| compound | symmetry | case | theory | remark | result |
|---|---|---|---|---|---|
| monoclinic hafnium oxide | P21/c, #14 | C-N pair (CO–NO), energetically preferred configuration in each charge state | DD-r2SCAN | not checked against measurements | lowest principal elastic dipole moment at charge +3 and EF = Ev (positive sign: defect expands the lattice) 0.1 eV; intermediate principal double-force moment of the defect (elastic dipole, positive = expansive), charge +3, Fermi level at the top of the valence band 6.1 eV; largest principal value of the elastic dipole tensor in charge state +3 with the Fermi level at the VBM (positive for lattice expansion) 13.3 eV |
| sinoite (disilicon dinitride oxide) | - | O-vacancy pair (ON–VN), energetically preferred configuration in each charge state | HSE | the supercell may bias an open shell's anisotropy; not checked against measurements | lowest principal elastic dipole moment at charge -1 and EF = Ev (positive sign: defect expands the lattice) -8.0 eV; intermediate principal double-force moment of the defect (elastic dipole, positive = expansive), charge -1, Fermi level at the top of the valence band 2.3 eV; largest principal value of the elastic dipole tensor in charge state -1 with the Fermi level at the VBM (positive for lattice expansion) 14.7 eV |
| IGZO (InGaZnO4) | P2/m, #10 | F interstitial (F_i), cation-ordered structure, lowest-energy configuration for each charge state | r²SCAN | the supercell may bias an open shell's anisotropy; not checked against measurements | minimum principal component of the elastic dipole tensor for q = 0 (positive = expansive) 7.1 eV; intermediate principal elastic dipole component, charge 0 (sign convention: positive = expansive) 13.1 eV; largest principal value of the elastic dipole tensor in charge state 0 (positive for lattice expansion) 14.3 eV |
| β-Ga2O3 | C2/m | interstitial O, in its lowest form at each charge | DD-r2SCAN | the supercell may bias an open shell's anisotropy; not checked against measurements | lowest principal elastic dipole moment at charge +1 and EF = Ev (positive sign: defect expands the lattice) 8.1 eV; intermediate principal double-force moment of the defect (elastic dipole, positive = expansive), charge +1, Fermi level at the top of the valence band 10.9 eV; largest principal value of the elastic dipole tensor in charge state +1 with the Fermi level at the VBM (positive for lattice expansion) 15.6 eV |
| monoclinic zirconia | - | Nb-for-Zr substitution (NbZr), energetically preferred configuration in each charge state | DD-r2SCAN | the supercell may bias an open shell's anisotropy; not checked against measurements | lowest principal elastic dipole moment at charge -1 and EF = Ev (positive sign: defect expands the lattice) -0.7 eV; intermediate principal double-force moment of the defect (elastic dipole, positive = expansive), charge -1, Fermi level at the top of the valence band 0.7 eV; largest principal value of the elastic dipole tensor in charge state -1 with the Fermi level at the VBM (positive for lattice expansion) 5.7 eV |
| alpha-Al2O3 | R-3c | interstitial Co, in the lowest form on its migration path | r²SCAN | the supercell may bias an open shell's anisotropy; not checked against measurements | lowest principal elastic dipole moment at charge +1 and EF = Ev (positive sign: defect expands the lattice) 11.3 eV; intermediate principal double-force moment of the defect (elastic dipole, positive = expansive), charge +1, Fermi level at the top of the valence band 11.3 eV; largest principal value of the elastic dipole tensor in charge state +1 with the Fermi level at the VBM (positive for lattice expansion) 26.4 eV |
| hexagonal lanthanum oxide | - | F interstitial (F_i), at the global minimum of its migration energy profile | HSE | not checked against measurements | lowest principal elastic dipole moment at charge -1 and EF = Ev (positive sign: defect expands the lattice) 1.8 eV; intermediate principal double-force moment of the defect (elastic dipole, positive = expansive), charge -1, Fermi level at the top of the valence band 6.8 eV; largest principal value of the elastic dipole tensor in charge state -1 with the Fermi level at the VBM (positive for lattice expansion) 6.8 eV |
| bixbyite indium oxide | - | Y-for-In substitution (YIn), energetically preferred configuration in each charge state | HSE | the supercell may bias an open shell's anisotropy; not checked against measurements | lowest principal elastic dipole moment at charge +1 and EF = Ev (positive sign: defect expands the lattice) 2.1 eV; intermediate principal double-force moment of the defect (elastic dipole, positive = expansive), charge +1, Fermi level at the top of the valence band 7.7 eV; largest principal value of the elastic dipole tensor in charge state +1 with the Fermi level at the VBM (positive for lattice expansion) 9.6 eV |